compound	system	functional	electron affinity [eV]
germanium carbide (GeC)	2D slab	DFT (PBEsol)	2.90